## C on Si's site near the interface of nitrided SiO2 on the polar faces of 4H-SiC, in amorphous SiO2, 2.7 Å from interface 2 (nitrided SiO2 on C-face 4H-SiC(000-1)), site bonded to 4 O
HISS results
remark: one site in one model; shallow levels aren't counted
stable charge state across the 4H-SiC band gap: 0.00 e